Calculated properties

- epsilon-HfH₂: PET-OMAD-S (machine-learned potential) bulk modulus 155 GPa
- Ti₂HfCN₂ [#139]: PBEsol bulk modulus 273 GPa
- sphalerite ZnSe: HSE06@PBE calculated band gap 2.40 eV; vs experiment: band gap 2.7 eV (bulk)
- CdAlGaS₄ [#82]: PBEsol static permittivity 8.9